Crystal; Space group; System; Theory; V/N [Å3/atom]
Y3Sc4N7; C2/m; C2/m site ordering, fraction of unlike pairs = 52%; r2SCAN meta-GGA; 12.9
AgIn; C2/m; -; PBE+D3(BJ); 20.5